Calculations on the band of the bend of CH bonded to two C and Ru (mixed with the skeletal bend at CH bonded to two C and Ru; the 6th highest in wavenumber of 6 such; 5 modes per cell) at the reacting site after the step Si-H* + RuCp2 → Si-Ru(C5H5)* + CpH on Si(100)-(2×1), with one H on each dimer atom (1.2 nm² cell) with rev-vdW-DF2 (remark: not checked against measurements; the product may have lower forms) yield an infrared intensity per cell for polarization perpendicular to the surface of 14 km/mol. Calculations on the band of the symmetric C-H stretch of CH3 bonded to C (3 modes per cell) at the reacting site after the step Hf(NEtMe)4 → Hf(NEtMe)3* + NEtMe* on adsorbate-free β-Si3N4(0001) surface (1.5 nm² surface cell) with rev-vdW-DF2 (remark: not checked against measurements; the product may have lower forms) yield an infrared intensity per cell for polarization perpendicular to the surface of 40 km/mol.